formula, case, functional, remark, C44 [GPa], C55 [GPa], C66 [GPa]
polar orthorhombic (Pca21) ZrO2 with S on 3.12% of the anion sites, "stress-free, Zr32O62S2 cell, single domain, axis 1 the long one and 3 along the polarization as counted from fluorite", HSE, not checked against measurements, 77, 83, 120
polar Pca2₁ phase of HfO₂ with 6.25 cat.% Ti, "(111) film at -1% biaxial strain, one quasi-random Hf30Ti2O64 cell, single domain, axis 1 the long one and 3 along the polarization as counted from fluorite", r2SCAN+rVV10, not checked against measurements, 98, 102, 145
polar orthorhombic (Pca21) HfO2, "(101) film at +2% biaxial strain, single domain, axis 1 the long one and 3 along the polarization as counted from fluorite", LDA, not checked against measurements, 88, 86, 128
polar orthorhombic (Pca21) ZrO2 with Si on 3.12% of the cation sites and uncompensated vacancies on 1.56% of the O sites, "stress-free, one quasi-random Zr31SiO63 cell, single domain, axis 1 the long one and 3 along the polarization as counted from fluorite", r2SCAN+rVV10, not checked against measurements, 79, 80, 109
"vacancy-compensated Al-doped Pca2₁ HfO₂, Al on 6.25% of cation sites and vacancies on 1.56% of O sites", "(111) film at -1% biaxial strain, one quasi-random Hf30Al2O63 cell, single domain, axis 1 the long one and 3 along the polarization as counted from fluorite", r2SCAN+rVV10, not checked against measurements, 81, 66, 112
"vacancy-compensated Er-doped Pca2₁ HfO₂, Er on 6.25% of cation sites and vacancies on 1.56% of O sites", "(111) film at -2% biaxial strain, one quasi-random Hf30Er2O63 cell, single domain, axis 1 the long one and 3 along the polarization as counted from fluorite", r2SCAN+rVV10, not checked against measurements, 94, 95, 134
polar orthorhombic (Pca21) HfO2 with La on 6.25% of the cation sites and compensating vacancies on 1.56% of the O sites, "(111) film at +1% biaxial strain, one quasi-random Hf30La2O63 cell, single domain, axis 1 the long one and 3 along the polarization as counted from fluorite", r²SCAN, not checked against measurements, 86, 68, 107
"Pca2_1 ZrO₂:(Al,Si) with 6.25% Al and 3.12% Si on the cation sublattice and 1.56% charge-compensating V_O on the O sublattice", "stress-free, one quasi-random Zr29Al2SiO63 cell, single domain, axis 1 the long one and 3 along the polarization as counted from fluorite", HSE, not checked against measurements; the polar phase is strongly distorted, 74, 32, 67
"vacancy-compensated Y-doped Pca2₁ ZrO₂, Y on 6.25% of cation sites and vacancies on 1.56% of O sites", "(001) film at -3% biaxial strain, one quasi-random Zr30Y2O63 cell, single domain, axis 1 the long one and 3 along the polarization as counted from fluorite", r2SCAN+rVV10, not checked against measurements, 86, 90, 135
"polar orthorhombic (Pca21) ZrO2 with Ge on 12.5% of the cation sites, with the dopants filling adjacent cation planes in turn, normal to the polar phase's a axis", "stress-free, Zr28Ge4O64 cell, single domain, axis 1 the long one and 3 along the polarization as counted from fluorite", r²SCAN, not checked against measurements, 85, 66, 105
polar orthorhombic ZrO₂ (space group Pca2_1) with 12.5% of the cations replaced by Ga and 6.25% of the anions replaced by F, "stress-free, one quasi-random Zr28Ga4O60F4 cell, single domain, axis 1 the long one and 3 along the polarization as counted from fluorite", r2SCAN+rVV10, not checked against measurements, 75, 47, 87
polar Pca2₁ phase of Hf₀.₅Zr₀.₅O₂ with 6.25 cat.% Ce, "(001) film at +3% biaxial strain, one quasi-random Hf15Zr15Ce2O64 cell, single domain, axis 1 the long one and 3 along the polarization as counted from fluorite", LDA, not checked against measurements, 82, 66, 96
polar orthorhombic (Pca21) Hf0.5Zr0.5O2 with Zn on 3.12% of the cation sites and compensating vacancies on 1.56% of the O sites, "(001) film at +2% biaxial strain, one quasi-random Zr16Hf15ZnO63 cell, single domain, axis 1 the long one and 3 along the polarization as counted from fluorite", GGA-PBEsol, not checked against measurements, 74, 63, 93
polar orthorhombic (Pca21) Hf0.5Zr0.5O2 with Lu on 18.8% of the cation sites and compensating vacancies on 4.69% of the O sites, "stress-free, one quasi-random Hf13Zr13Lu6O61 cell, single domain, axis 1 the long one and 3 along the polarization as counted from fluorite", HSE, not checked against measurements; the polar phase is strongly distorted, 72, 61, 85
Pca2₁ Hf₀.₅Zr₀.₅O₂ with La on 12.5% and W on 6.25% of the cation sites, "stress-free, one quasi-random Hf13Zr13La4W2O64 cell, single domain, axis 1 the long one and 3 along the polarization as counted from fluorite", HSE, not checked against measurements, 71, 42, 88
"vacancy-compensated Gd-doped Pca2₁ ZrO₂, Gd on 6.25% of cation sites and vacancies on 1.56% of O sites", "(111) film at -1% biaxial strain, one quasi-random Zr30Gd2O63 cell, single domain, axis 1 the long one and 3 along the polarization as counted from fluorite", LDA, not checked against measurements; the polar phase is strongly distorted, 56, 67, 102
"Pca2_1 HfO₂:(Gd,Sc) with 6.25% Gd and 6.25% Sc on the cation sublattice and 3.12% charge-compensating V_O on the O sublattice", "stress-free, one quasi-random Hf28Gd2Sc2O62 cell, single domain, axis 1 the long one and 3 along the polarization as counted from fluorite", HSE, not checked against measurements, 83, 72, 107
Pca2₁ Hf₀.₅Zr₀.₅O₂ with La on 6.25% and Ta on 6.25% of the cation sites, "(001) film at -2% biaxial strain, one quasi-random Hf14Zr14La2Ta2O64 cell, single domain, axis 1 the long one and 3 along the polarization as counted from fluorite", GGA-PBEsol, not checked against measurements, 83, 89, 134
Hf₀.₅Zr₀.₅O₂ in the polar orthorhombic Pca2_1 structure doped with Si at 6.25% of cation sites and containing uncompensated O vacancies at 1.56% of O sites, "stress-free, one quasi-random Hf15Zr15Si2O63 cell, single domain, axis 1 the long one and 3 along the polarization as counted from fluorite", GGA-PBEsol, not checked against measurements, 73, 31, 88
polar orthorhombic (Pca21) ZrO2 with Ti on 6.25% of the cation sites, "(001) film at -1% biaxial strain, one quasi-random Zr30Ti2O64 cell, single domain, axis 1 the long one and 3 along the polarization as counted from fluorite", r2SCAN+rVV10, not checked against measurements, 87, 90, 133
"vacancy-compensated In-doped Pca2₁ HfO₂, In on 18.8% of cation sites and vacancies on 4.69% of O sites", "stress-free, one quasi-random Hf26In6O61 cell, single domain, axis 1 the long one and 3 along the polarization as counted from fluorite", r²SCAN, not checked against measurements; the polar phase is strongly distorted, 66, 52, 89
polar orthorhombic (Pca21) ZrO2 with Ce on 6.25% of the cation sites, "(001) film at +3% biaxial strain, one quasi-random Zr30Ce2O64 cell, single domain, axis 1 the long one and 3 along the polarization as counted from fluorite", r2SCAN+rVV10, not checked against measurements, 76, 47, 78
"vacancy-compensated Mg-doped Pca2₁ Hf₀.₅Zr₀.₅O₂, Mg on 6.25% of cation sites and vacancies on 3.12% of O sites", "(111) film at 0% biaxial strain, one quasi-random Hf15Zr15Mg2O62 cell, single domain, axis 1 the long one and 3 along the polarization as counted from fluorite", GGA-PBEsol, not checked against measurements, 71, 74, 98
"vacancy-compensated Er-doped Pca2₁ HfO₂, Er on 18.8% of cation sites and vacancies on 4.69% of O sites", "stress-free, one quasi-random Hf26Er6O61 cell, single domain, axis 1 the long one and 3 along the polarization as counted from fluorite", GGA-PBEsol, not checked against measurements; the polar phase is strongly distorted, 69, 54, 79